rhombohedral ordered CdS₀.₆Se₀.₄ (No. 160) (+2% biaxial strain in the (0001) plane) was studied in Stillinger-Weber (force field), where its volume equals 26.7 Å³ per atom.